DFT results

r2SCAN+rVV10 run on clean Mo(110), inhibitor layer of benzenethiol (bound by PhSH → C6H5S* + ½ H2), 1.54 nm² cell, 0.7 molecules per nm² finished: average S-Mo bond length to the surface = 2.51 Å, average C-Mo bond length to the surface = 2.47 Å, mean net Bader charge of the largest adsorbed fragment per molecule = -1.52 e, change in cell dipole moment relative to the uninhibited surface, positive with the positive end outward = 0.41 e Å